{"compound": "initially clean GaN(10-10) with 1.0 nm⁻² of N replaced, each by 3 Br", "system": "reaction N(surface) + 3/2 Br2(g) → 3 Br(surface) + 1/2 N2(g), 0.99 nm² surface cell", "method": "r2SCAN+rVV10", "remark": "not checked against measurements", "coverage-averaged reaction energy, 0 → this coverage [eV]": -5.34}
{"compound": "4H-SiC(11-20), clean before adsorbing 0.9 S nm⁻²", "system": "reaction H2S(g) → S(surface) + H2(g), 1.07 nm² surface cell", "method": "r2SCAN+rVV10", "remark": "this method missed its lab check on metals", "coverage-averaged reaction energy, 0 → this coverage [eV]": -1.28}